[r²SCAN] Cl2 La2 O1 S3 Sn2 (space group Pm): bulk elastic modulus = 14 GPa